First-principles data

Crystal; Symmetry; System; Method; Theoretical energy gap [eV]
Cu2InAlS2TeSe; No. 1; 1 + 1 superlattice; vdW-DF3-opt1; 0.48